First-principles data

Within MS1, ZrTa5C4 (P3m1) is found to have a DOS within ~0.2 eV of EF of 0.549 states/eV per atom.
NbW5 (C2/m) was studied in r²SCAN, where its DOS within ~0.2 eV of EF equals 0.375 states/eV per atom, its Voigt–Reuss–Hill shear modulus equals 139.0 GPa, its modulus of elasticity (Hill average) equals 360.0 GPa, its ν (Hill average) equals 0.295, its longitudinal acoustic velocity (polycrystalline average) equals 5.257 km s⁻¹ and its aggregate shear-wave velocity VS equals 2.835 km s⁻¹.
Within HISS+SOC, PdNi2InSb (P3m1) (+1% equibiaxial strain in (0001)) is found to have a DOS within ~0.2 eV of EF of 0.358 states/eV per atom, a strain energy of 3.072 meV/atom and a mean in-plane normal stress in the tension-positive convention of 2.936 GPa.
Within optB88-vdW, TiSiGe (Fdd2) (+2% strain applied along the [100] axis) is found to have a DOS within ~0.2 eV of EF of 0.363 states/eV per atom.
Ti2VNi3 (R-3m) was studied in MVS, where its DOS within ~0.2 eV of EF equals 1.269 states/eV per atom.
γ-molybdenum monocarbide (+1% strain applied along the [1-100] axis) was studied in r²SCAN, where its DOS within ~0.2 eV of EF equals 0.198 states/eV per atom, its mean Fermi velocity ⟨vF⟩ equals 5.793 10⁵ m/s, its strain energy equals 1.853 meV/atom and its longitudinal stress in uniaxial tension (+) or compression (−) equals 5.673 GPa.
CaZr4N5 (I4/m) was studied in r²SCAN, where its DOS within ~0.2 eV of EF equals 0.252 states/eV per atom.
CoNiFe6 (Cmmm) was studied in r²SCAN+rVV10, where its DOS within ~0.2 eV of EF equals 0.599 states/eV per atom, its spin polarization near the Fermi level equals -55.89 % and its largest local spin magnetic moment μ_spin equals 2.855 Bohr magnetons.